DFT-LDA run on Ca1 Ni1 Si2 [Cmcm, orthorhombic] finished: average volume per atom = 16.0 A^3/atom